Simulation summary

Crystal  Space group  Theory  Density of states within about 0.4 eV of the Fermi level [states/eV per atom]
monoclinic ordered Sn₀.₅Ge₀.₂₅Si₁.₂₅C  Pm  DFT-PBEsol  0.202